{"compound": "tetragonal MnPd14Al", "space_group": "P4/mmm", "method": "r2SCAN", "volume [A^3/atom]": 15}